{"compound": "S-doped Σ5 (001) twist grain boundary in fcc Cu", "system": "Γ = 1/0.64 atoms/nm²", "method": "PBEsol", "remark": "only its sign in r2SCAN was checked against measurements", "Rice-Wang change in the work of separation per solute atom (negative if embrittling) (solute left where the cleavage finds it) [eV]": -1.36}
{"compound": "H at the Σ9 symmetric tilt grain boundary with [1-10] tilt axis and (221) habit plane in fcc Ir", "system": "Γ = 1/0.89 atoms/nm²", "method": "PBEsol", "remark": "only its sign in r2SCAN was checked against measurements", "Rice-Wang change in the work of separation per solute atom (negative if embrittling) (solute at its most stable site on either fracture surface) [eV]": -0.77}